With r²SCAN+rVV10, we obtain for the reaction Al* + F* + Al(CH3)3(g) → Al(CH3)* + AlF(CH3)2(g) at a top Al atom (originally bonded to 3 O and 3 F) on α-Al2O3(0001) slab with a fluorinated surface holding 15.3 F per nm² (cell area 1.37 nm²) (remark: not checked against measurements) a ligand-uptake reaction energy of 0.85 eV. With HSE06-D3(BJ)//r²SCAN+rVV10, we obtain for the reaction Hf(OCH3)3* + Cl* + CH3OH(g) → Hf(OCH3)4* + HCl(g) at a top Hf atom (originally bonded to 4 O and 3 Cl) on chlorinated m-HfO2(-111) with 9.2 Cl/nm² (cell area 1.31 nm²) (remark: not checked against measurements; a state may be metastable; includes the strain of a crowded layer; may include a rearrangement of the surface) a ligand-uptake reaction energy of 0.10 eV.